BaRhAgSn2 intermetallic (I-4m2, No. 119)
functional: r²SCAN
per-atom electron population of the occupied Ba(5p) states: 6.0
occupied Ba 5p band center relative to the Fermi level: -13.65 eV
per-atom electron population of the occupied Rh(4d) states: 8.6
occupied Rh 4d band center relative to the Fermi level: -1.90 eV
per-atom electron population of the occupied Ag(4d) states: 9.8
occupied Ag 4d band center relative to the Fermi level: -5.35 eV

rubidium potassium uranium bromide RbKUBr6 (P-31c, No. 163)
functional: r²SCAN+U
per-atom electron population of the occupied Rb(4p) states: 6.0
centroid of the occupied Rb 4p PDOS (E_VBM = 0): -9.78 eV
per-atom electron population of the occupied K(3p) states: 6.0
centroid of the occupied K 3p PDOS (E_VBM = 0): -12.42 eV
per-atom electron population of the occupied U(6d) states: 2.2
per-atom electron population of the occupied U(5f) states: 2.8

strontium silver antimonide SrAgSb (P63/mmc, No. 194)
functional: r²SCAN+rVV10
per-atom electron population of the occupied Ag(4d) states: 9.9
centroid of the occupied Ag 4d PDOS (E_VBM = 0): -5.51 eV
per-atom electron population of the occupied Sb(5s) states: 1.7
centroid of the occupied Sb 5s PDOS (E_VBM = 0): -9.89 eV
per-atom electron population of the occupied Sb(5p) states: 4.6
centroid of the occupied Sb 5p PDOS (E_VBM = 0): -2.70 eV

strontium magnesium molybdate (P21/c, No. 14)
functional: r²SCAN
per-atom electron population of the occupied Mo(4d) states: 3.3
centroid of the occupied Mo 4d PDOS (E_VBM = 0): -4.20 eV
per-atom electron population of the occupied O(2p) states: 5.1
centroid of the occupied O 2p PDOS (E_VBM = 0): -2.00 eV

CoNi intermetallic (I41/amd, No. 141)
functional: r²SCAN
per-atom electron population of the occupied Co(3d) states: 7.7
occupied Co 3d band center relative to the Fermi level: -2.98 eV
per-atom electron population of the occupied Ni(3d) states: 8.8
occupied Ni 3d band center relative to the Fermi level: -2.40 eV

spinel copper thiochromite
functional: r²SCAN
per-atom electron population of the occupied Cu(3d) states: 9.6
occupied Cu 3d band center relative to the Fermi level: -2.31 eV
per-atom electron population of the occupied Cr(3d) states: 4.7
occupied Cr 3d band center relative to the Fermi level: -2.28 eV
per-atom electron population of the occupied S(3p) states: 4.7
occupied S 3p band center relative to the Fermi level: -3.37 eV

Mn5Al (Cmmm)
functional: r²SCAN
per-atom electron population of the occupied Mn(3d) states: 5.7
occupied Mn 3d band center relative to the Fermi level: -2.78 eV
per-atom electron population of the occupied Al(3p) states: 2.8
occupied Al 3p band center relative to the Fermi level: -3.29 eV

Sr3ZnNb2O9 (P-3m1)
functional: r²SCAN
per-atom electron population of the occupied Zn(3d) states: 9.9
centroid of the occupied Zn 3d PDOS (E_VBM = 0): -3.73 eV
per-atom electron population of the occupied Nb(4d) states: 2.6
centroid of the occupied Nb 4d PDOS (E_VBM = 0): -3.73 eV
per-atom electron population of the occupied O(2p) states: 5.1
centroid of the occupied O 2p PDOS (E_VBM = 0): -2.20 eV